| Crystal | Space group | Functional | Bulk modulus B0 [GPa] |
|---|---|---|---|
| Ta2Nb4Se15 | Cm | SevenNet-l3i5 (machine-learned potential) | 39 |
| WMoO4 | P21/c | PET-MAD-S 1.6 (machine-learned potential) | 273 |